{"compound": "orthorhombic BaHfW₂O₆", "space_group": "Amm2", "system": "(100) surface plane", "method": "r2SCAN", "ionization energy [eV]": 1.7}
{"compound": "orthorhombic Ti₄AgGa₇Al₄", "space_group": "Pmmm", "method": "r2SCAN", "density [g/cm³]": 5.97, "energy above competing phases [meV/atom]": 28, "cohesive energy [eV/atom]": 3.88, "states at Fermi level [per eV per atom]": 0.34}
{"compound": "tetragonal Ag₂MgGeS₄", "space_group": "I4̄", "system": "(101) surface plane", "method": "r2SCAN", "remark": "may be polar", "surface energy [J/m2]": 0.5}
{"compound": "monoclinic GeNb₂Te₄", "space_group": "P2/m", "method": "r2SCAN+rVV10", "net moment [μB/atom]": 0.0}
{"compound": "rhombohedral Cr₂W₂O₉", "space_group": "R3̄c", "method": "r2SCAN+U", "energy of formation [eV/atom]": -2.2}
{"compound": "LiNi4CrO6", "space_group": "C2/m", "method": "r2SCAN+U+rVV10", "bulk modulus [GPa]": 197}
{"compound": "CsCr6Ge5Te18", "space_group": "P-3m1", "method": "r2SCAN+rVV10", "remark": "the magnetic order is undecided", "net moment [μB/atom]": 0.0}
{"compound": "Zn10Ti19O48", "space_group": "C2", "method": "r2SCAN", "strongest infrared line [cm⁻¹]": 237, "strength of the strongest infrared line [km/mol per formula unit]": 11979, "strength per volume of all the infrared lines [km/mol per Å³]": 112.76, "share of the strongest infrared line in the strength of all [%]": 13, "highest vibration at Γ, without the longitudinal shift [cm⁻¹]": 809}